Calculated properties

We ran harmonic transition-state theory on r2SCAN+rVV10//rev-vdW-DF2 on the reaction Rh(acac)(CO)2* + H* → Rh(CO)2* + Hacac* on Rh(111) (Hacac: acetylacetone (enol), acac: acetylacetonate) (remark: the same calculation in rev-vdW-DF2 missed its lab check on barriers; a ligand is bound by another atom than usual; the saddle is only one stage's, and another may be higher; DFT didn't follow the whole path; the slab's lower magnetic state isn't used) and found that its log10 of the backward rate constant in s⁻¹ (300 °C, per site at unit coverages) is 4.4.
When the pre-reaction complex of the gas-phase ligand exchange In(CH<sub>3</sub>)<sub>2</sub>F + Al(CH<sub>3</sub>)<sub>3</sub> → In(CH<sub>3</sub>)<sub>3</sub> + Al(CH<sub>3</sub>)<sub>2</sub>F (total electron spin 0) is calculated with PBE0-D3(BJ)//ωB97X-D3(BJ) (remark: not checked against measurements), the enthalpy at 298 K relative to the separated reactants is -41.4 kJ/mol.
We ran PBEsol ΔSCF on r2SCAN+rVV10 geometries on an N atom (bonded to H and 2 C, and to Zr of the surface) of intact adsorbed HNMe2 on bare monoclinic ZrO2(-111) (coverage 0.75 per nm²) (remark: not checked against measurements) and found that its core-level N 1s binding-energy shift (relative to N bonded to H and 2 C in gaseous HNMe2) is 0.16 eV.
We ran BEEF-vdW on rev-vdW-DF2 geometries on an ordered monolayer of the amine C12H27N (R-NH2 → RNH2*, R = dodecyl) on bare Nb(110) (5.21 molecules per nm², 2 per cell) (remark: this kind of calculation missed its lab check; such changes were mostly too negative) and found that its change in work function on coating is -2.77 eV.